| compound | space group | method | result |
|---|---|---|---|
| ThAsSe | P4/nmm, #129 | r²SCAN+rVV10 | ωp (maximum over directions) 5.98 eV; middle plasma frequency divided by the lowest 4.7 |
| Mg-Tl compound Mg₃Tl | Fm-3m, #225 | GGA-PBEsol | ρ 5.06 g/cm3; electronic density of states at the Fermi level N(EF) 0.42 per eV per atom |